Crystal	Symmetry	Theory	Remark	Energy of mixing from BaSrAu4 and CaSrAu4 in the Immm structure [meV/atom]
BaCaSr2Au8 intermetallic	C2/m, monoclinic	r²SCAN	doubtful: the cell and its end members may not have kept one structure	10.53